{"compound": "unmodified HfO₂(1̄11) in the monoclinic phase", "system": "ordered monolayer of the thiol C10H5F17S (R-SH → RS* + H*, R = 1H,1H,2H,2H-perfluorodecyl, H* on a surface anion)", "method": "rev-vdW-DF2", "remark": "not checked against measurements; a small difference, which magnifies errors; at one density or more, protons moved, so the layer isn't quite the equation's product", "differential reaction energy per molecule from 2.29 to 3.44 molecules/nm² (negative = favorable) [eV]": -1.4}
{"compound": "OH-terminated α-Al₂O₃(0001) with a bridging OH density of 15.3 nm⁻²", "system": "ordered monolayer of the aminosilane C10H17NSi (O-H* + R-SiMe2(NMe2) → O-SiMe2R* + HNMe2, R = phenyl)", "method": "r2SCAN+rVV10 on rev-vdW-DF2 geometries", "remark": "not checked against measurements; a small difference, which magnifies errors; at one density or more, includes a rearrangement of the surface", "differential reaction energy per molecule from 2.56 to 3.41 molecules/nm² (negative = favorable) [eV]": 4.2}
{"compound": "bare W(110)", "system": "inhibitor layer of 1,3-diisopropylimidazol-2-ylidene (bound by IiPr → C9H15N2* + ½ H2), 1.48 nm² cell", "method": "optB88-vdW//r2SCAN+rVV10", "remark": "r2SCAN+rVV10 missed its lab check on layers' densities and losses", "differential reaction energy per molecule between coverages of 0 and 0.7 nm⁻² [eV]": -3.24, "differential reaction energy per molecule between coverages of 0.7 and 1.3 nm⁻² [eV]": -3.12, "differential reaction energy per molecule between coverages of 1.3 and 2 nm⁻² [eV]": -1.32}
{"compound": "bare Co(0001)", "system": "ordered monolayer of the amine C8H19N (R-NH2 → RNH2*, R = octyl)", "method": "optB88-vdW on rev-vdW-DF2 geometries", "remark": "not checked against measurements; a small difference, which magnifies errors", "differential reaction energy per molecule from 3.81 to 4.76 molecules/nm² (negative = favorable) [eV]": -1.5, "differential reaction energy per molecule from 4.76 to 5.44 molecules/nm² (negative = favorable) [eV]": -1.1}
{"compound": "bare Cu(100)", "system": "ordered monolayer of the amine C18H39N (R-NH2 → RNH2*, R = octadecyl)", "method": "r2SCAN+rVV10 on rev-vdW-DF2 geometries", "remark": "not checked against measurements; a small difference, which magnifies errors", "differential reaction energy per molecule from 3.94 to 4.51 molecules/nm² (negative = favorable) [eV]": -1.4}
{"compound": "(111) face of bare platinum", "system": "ordered monolayer of the thiol C4H10S (R-SH → RS* + ½ H2, R = butyl)", "method": "rev-vdW-DF2", "remark": "not checked against measurements; a small difference, which magnifies errors", "differential reaction energy per molecule from 3.75 to 4.28 molecules/nm² (negative = favorable) [eV]": -1.3, "differential reaction energy per molecule from 4.28 to 5.00 molecules/nm² (negative = favorable) [eV]": -1.4}
{"compound": "bare AlN(10-10)", "system": "ordered monolayer of the thiol C18H38S (R-SH → RS* + H*, R = octadecyl, H* on a surface anion)", "method": "rev-vdW-DF2", "remark": "not checked against measurements; a small difference, which magnifies errors", "differential reaction energy per molecule from 2.59 to 3.24 molecules/nm² (negative = favorable) [eV]": -4.3, "differential reaction energy per molecule from 3.24 to 4.32 molecules/nm² (negative = favorable) [eV]": -4.3}
{"compound": "(0001) face of bare ruthenium", "system": "ordered monolayer of the alkyne C6H10 (R-C≡CH → RCC* + ½ H2, R = butyl)", "method": "rev-vdW-DF2", "remark": "not checked against measurements; a small difference, which magnifies errors", "differential reaction energy per molecule from 3.97 to 4.54 molecules/nm² (negative = favorable) [eV]": -2.2, "differential reaction energy per molecule from 4.54 to 5.29 molecules/nm² (negative = favorable) [eV]": -2.7}
{"compound": "bare Mo(110)", "system": "ordered monolayer of the thiol C12H23F3S (R-SH → RS* + ½ H2, R = 12,12,12-trifluorododecyl)", "method": "BEEF-vdW on rev-vdW-DF2 geometries", "remark": "not checked against measurements; a small difference, which magnifies errors", "differential reaction energy per molecule from 3.58 to 4.09 molecules/nm² (negative = favorable) [eV]": -2.6, "differential reaction energy per molecule from 4.09 to 4.77 molecules/nm² (negative = favorable) [eV]": -2.1}
{"compound": "amorphous Ta2O5 with 4.7 OH per nm²", "system": "inhibitor layer of pyridine (bound by pyridine → pyridine*), 1.27 nm² cell", "method": "r2SCAN+rVV10", "remark": "this method missed its lab check on layers' densities and losses; one more molecule would fit; one patch of a glass that a learned potential made; the slab has a lower form", "differential reaction energy per molecule between coverages of 0.8 and 1.6 nm⁻² [eV]": -1.31, "differential reaction energy per molecule between coverages of 1.6 and 2.4 nm⁻² [eV]": -0.86}
{"compound": "amorphous SiO₂ surface with an OH density of 4.1 nm⁻²", "system": "inhibitor layer of 1,3-diisopropylimidazol-2-ylidene (bound by IiPr + H* → C9H17N2*), 1.45 nm² periodic slab model", "method": "HSE06-D3(BJ)//r2SCAN+rVV10", "remark": "r2SCAN+rVV10 missed its lab check on layers' densities and losses; one more molecule would fit; one patch of a glass that a learned potential made; the slab has a lower form", "differential reaction energy per molecule between coverages of 0 and 0.7 nm⁻² [eV]": -2.54, "differential reaction energy per molecule between coverages of 0.7 and 1.4 nm⁻² [eV]": -1.74}
{"compound": "OH-covered wurtzite CoO(0001) (5.7 bridging OH/nm²) as a model for the native oxide on Co", "system": "inhibitor layer of acetylacetone (enol) (bound by Hacac + OH* → C5H7O2* + H2O), 1.40 nm² periodic slab model", "method": "optB88-vdW//r2SCAN+rVV10", "remark": "r2SCAN+rVV10 missed its lab check on layers' densities and losses; this method nearly closes the oxide's gap", "differential reaction energy per molecule between coverages of 0 and 0.7 nm⁻² [eV]": -0.84, "differential reaction energy per molecule between coverages of 0.7 and 1.4 nm⁻² [eV]": -0.84, "differential reaction energy per molecule between coverages of 1.4 and 2.1 nm⁻² [eV]": -0.97, "differential reaction energy per molecule between coverages of 2.1 and 2.8 nm⁻² [eV]": -0.62, "differential reaction energy per molecule between coverages of 2.8 and 3.6 nm⁻² [eV]": 0.18}
{"compound": "clean Cu₂O(111) surface", "system": "ordered monolayer of the sulfonic acid C8H18O3S (R-SO3H → RSO3* + H*, R = octyl, H* on a surface anion)", "method": "BEEF-vdW on rev-vdW-DF2 geometries", "remark": "not checked against measurements; a non-stoichiometric surface may be more stable; a small difference, which magnifies errors; at one density or more, not every molecule is bonded to the surface; at one density or more, protons moved, so the layer isn't quite the equation's product; at one density or more, includes a rearrangement of the surface", "differential reaction energy per molecule from 3.23 to 4.84 molecules/nm² (negative = favorable) [eV]": -0.9}
{"compound": "amorphous Si₃N₄ with 4.3×10¹⁴ cm⁻² NH₂ and 4.3×10¹⁴ cm⁻² NH", "system": "inhibitor layer of hexafluoroacetylacetone (enol) (bound by Hhfac + NH2* → C5HO2F6* + NH3), 1.16 nm² periodic slab model", "method": "rev-vdW-DF2//r2SCAN+rVV10", "remark": "r2SCAN+rVV10 missed its lab check on layers' densities and losses; one patch of a glass that a learned potential made; the slab has a lower form", "differential reaction energy per molecule between coverages of 0 and 0.9 nm⁻² [eV]": -0.58, "differential reaction energy per molecule between coverages of 0.9 and 1.7 nm⁻² [eV]": -0.54, "differential reaction energy per molecule between coverages of 1.7 and 2.6 nm⁻² [eV]": 0.37}
{"compound": "hydroxylated rutile SnO2(110), with 4.7 terminal OH and 4.7 bridging OH per nm²", "system": "inhibitor layer of butanethiol (bound by BuSH + OH* → C4H9S* + H2O), 1.29 nm² periodic slab model", "method": "r2SCAN+rVV10", "remark": "this method missed its lab check on layers' densities and losses; this layer may not form", "differential reaction energy per molecule between coverages of 0 and 0.8 nm⁻² [eV]": -0.26, "differential reaction energy per molecule between coverages of 0.8 and 1.6 nm⁻² [eV]": -0.32, "differential reaction energy per molecule between coverages of 1.6 and 2.3 nm⁻² [eV]": -0.14, "differential reaction energy per molecule between coverages of 2.3 and 3.1 nm⁻² [eV]": -0.11, "differential reaction energy per molecule between coverages of 3.1 and 3.9 nm⁻² [eV]": 0.57}
{"compound": "amorphous WO₃ with 4.1 OH/nm² (model of the native oxide on W)", "system": "inhibitor layer of pyridine (bound by pyridine + H* → C5H6N*), 1.46 nm² periodic slab model", "method": "HSE06-D3(BJ)//r2SCAN+rVV10", "remark": "r2SCAN+rVV10 missed its lab check on layers' densities and losses; one more molecule would fit; one patch of a glass that a learned potential made; this layer may not form", "differential reaction energy per molecule between coverages of 0.7 and 1.4 nm⁻² [eV]": -1.09, "differential reaction energy per molecule between coverages of 1.4 and 2 nm⁻² [eV]": -0.94}
{"compound": "clean TiN(100)", "system": "inhibitor layer of 3-hexyne (bound by hexyne → C6H9* + ½ H2), 1.78 nm² periodic slab model", "method": "rev-vdW-DF2//r2SCAN+rVV10", "remark": "r2SCAN+rVV10 missed its lab check on layers' densities and losses; its electronic state is in doubt", "differential reaction energy per molecule between coverages of 0 and 0.6 nm⁻² [eV]": -0.70, "differential reaction energy per molecule between coverages of 0.6 and 1.1 nm⁻² [eV]": -0.80, "differential reaction energy per molecule between coverages of 1.1 and 1.7 nm⁻² [eV]": -0.88, "differential reaction energy per molecule between coverages of 1.7 and 2.2 nm⁻² [eV]": -0.76, "differential reaction energy per molecule between coverages of 2.2 and 2.8 nm⁻² [eV]": -0.24, "differential reaction energy per molecule between coverages of 2.8 and 3.4 nm⁻² [eV]": 0.49}
{"compound": "amorphous TiO2 with 4.1 OH per nm²", "system": "inhibitor layer of bis(dimethylamino)dimethylsilane (bound by SiMe2(NMe2)2 + H* → SiC4H12N* + C2H7N), 1.46 nm² cell", "method": "r2SCAN+rVV10", "remark": "this method missed its lab check on layers' densities and losses; one patch of a glass that a learned potential made", "differential reaction energy per molecule between coverages of 0 and 0.7 nm⁻² [eV]": -1.43, "differential reaction energy per molecule between coverages of 0.7 and 1.4 nm⁻² [eV]": -1.45, "differential reaction energy per molecule between coverages of 1.4 and 2 nm⁻² [eV]": -1.06, "differential reaction energy per molecule between coverages of 2 and 2.7 nm⁻² [eV]": -0.63}